First-principles data

* gallium zinc oxide (amorphous, 2 Ga per 1 Zn), O atom (bonded to 2 Ga and 1 Zn; 2.63 Å from the defect) at an O vacancy with one H 2.5 Å away (charge -1; as H on metal; the missing O was bonded to 2 Ga and 2 Zn; the metals nearest to the vacant site are Zn at 1.6 Å, Ga at 2.1 Å, Ga at 2.2 Å, Zn at 2.4 Å and Ga at 3.6 Å): LAK on r2SCAN geometries (remark: such values missed their lab check; a learned potential made the glass; metals trap two of the electrons) ¹⁷O quadrupole coupling constant (C_Q) 4.33 MHz